Calculated properties

formula	case	functional	remark	result
pair of neutral Fe and Ta atoms in vacuum	lowest electronic state found, classical scattering by the repulsive part of the potential, Fe striking Ta at rest, by laboratory energy	scalar-relativistic r²SCAN	not checked against measurements	nuclear stopping cross section at 131 eV 178 eV Å²; nuclear stopping cross section at 393 eV 361 eV Å²; nuclear stopping cross section at 1309 eV 715 eV Å²; nuclear stopping cross section at 3926 eV 1200 eV Å²
pair of neutral Cr and Xe atoms in vacuum	lowest electronic state found, classical scattering by the repulsive part of the potential, Xe striking Cr at rest, by laboratory energy	scalar-relativistic r²SCAN	not checked against measurements	nuclear stopping cross section at 353 eV 684 eV Å²; nuclear stopping cross section at 1058 eV 1250 eV Å²; nuclear stopping cross section at 3525 eV 2150 eV Å²; nuclear stopping cross section at 10575 eV 3360 eV Å²
pair of neutral V and Ta atoms in vacuum	lowest electronic state found, classical scattering by the repulsive part of the potential, Ta striking V at rest, by laboratory energy	scalar-relativistic r²SCAN	not checked against measurements	nuclear stopping cross section at 455 eV 598 eV Å²; nuclear stopping cross section at 1366 eV 1190 eV Å²; nuclear stopping cross section at 4552 eV 2310 eV Å²; nuclear stopping cross section at 13656 eV 3750 eV Å²
pair of neutral Ar and Ge atoms in vacuum	lowest electronic state found, classical scattering by the repulsive part of the potential, Ar striking Ge at rest, by laboratory energy	scalar-relativistic r²SCAN	not checked against measurements	nuclear stopping cross section at 155 eV 265 eV Å²; nuclear stopping cross section at 465 eV 452 eV Å²; nuclear stopping cross section at 1550 eV 750 eV Å²; nuclear stopping cross section at 4650 eV 1090 eV Å²
pair of neutral Be and Ge atoms in vacuum	lowest electronic state found, classical scattering by the repulsive part of the potential, Ge striking Be at rest, by laboratory energy	scalar-relativistic r²SCAN	not checked against measurements	nuclear stopping cross section at 906 eV 341 eV Å²; nuclear stopping cross section at 2718 eV 535 eV Å²; nuclear stopping cross section at 9059 eV 753 eV Å²; nuclear stopping cross section at 27177 eV 875 eV Å²
pair of neutral Sr and Cs atoms in vacuum	lowest electronic state found, classical scattering by the repulsive part of the potential, Sr striking Cs at rest, by laboratory energy	scalar-relativistic r²SCAN	not checked against measurements	nuclear stopping cross section at 166 eV 491 eV Å²; nuclear stopping cross section at 498 eV 872 eV Å²; nuclear stopping cross section at 1659 eV 1520 eV Å²; nuclear stopping cross section at 4978 eV 2410 eV Å²
pair of neutral Kr and Pd atoms in vacuum	lowest electronic state found, classical scattering by the repulsive part of the potential, Kr striking Pd at rest, by laboratory energy	scalar-relativistic r²SCAN	not checked against measurements	nuclear stopping cross section at 179 eV 407 eV Å²; nuclear stopping cross section at 536 eV 793 eV Å²; nuclear stopping cross section at 1787 eV 1490 eV Å²; nuclear stopping cross section at 5362 eV 2330 eV Å²
pair of neutral Ar and Kr atoms in vacuum	lowest electronic state found, classical scattering by the repulsive part of the potential, Kr striking Ar at rest, by laboratory energy	scalar-relativistic r²SCAN	this method missed its lab check on noble gases' repulsion below 80 eV	nuclear stopping cross section at 310 eV 601 eV Å²; nuclear stopping cross section at 929 eV 1010 eV Å²; nuclear stopping cross section at 3098 eV 1590 eV Å²; nuclear stopping cross section at 9293 eV 2280 eV Å²
pair of neutral V and La atoms in vacuum	lowest electronic state found, classical scattering by the repulsive part of the potential, V striking La at rest, by laboratory energy	scalar-relativistic r²SCAN	not checked against measurements	nuclear stopping cross section at 137 eV 231 eV Å²; nuclear stopping cross section at 410 eV 439 eV Å²; nuclear stopping cross section at 1367 eV 788 eV Å²; nuclear stopping cross section at 4100 eV 1240 eV Å²
pair of neutral B and Ir atoms in vacuum	lowest electronic state found, classical scattering by the repulsive part of the potential, Ir striking B at rest, by laboratory energy	scalar-relativistic r²SCAN	not checked against measurements	nuclear stopping cross section at 1878 eV 471 eV Å²; nuclear stopping cross section at 5634 eV 850 eV Å²; nuclear stopping cross section at 18781 eV 1380 eV Å²; nuclear stopping cross section at 56344 eV 1900 eV Å²
pair of neutral He and Se atoms in vacuum	lowest electronic state found, classical scattering by the repulsive part of the potential, He striking Se at rest, by laboratory energy	scalar-relativistic r²SCAN	not checked against measurements	nuclear stopping cross section at 105 eV 13.2 eV Å²; nuclear stopping cross section at 315 eV 19.6 eV Å²; nuclear stopping cross section at 1051 eV 24.4 eV Å²; nuclear stopping cross section at 3152 eV 26.4 eV Å²
pair of neutral He and Y atoms in vacuum	lowest electronic state found, classical scattering by the repulsive part of the potential, Y striking He at rest, by laboratory energy	scalar-relativistic r²SCAN	not checked against measurements	nuclear stopping cross section at 2321 eV 321 eV Å²; nuclear stopping cross section at 6964 eV 467 eV Å²; nuclear stopping cross section at 23212 eV 587 eV Å²; nuclear stopping cross section at 69636 eV 604 eV Å²